We ran DFT-HSE06 on a neutral O vacancy defect (site 2 of 8) in monoclinic Al2TaNbO8 in Cm (36-atom cell) and found that its average outward movement of the atoms coordinating the defect site is -0.045 Å and its maximum change in position of a host atom is 0.133 Å.
We ran DFT-r2SCAN on a neutral Cu antisite on the Cd site in stannite Cu2CdGeS4 (32-atom cell) and found that its average outward movement of the atoms coordinating the defect site is -0.184 Å and its maximum change in position of a host atom is 0.188 Å.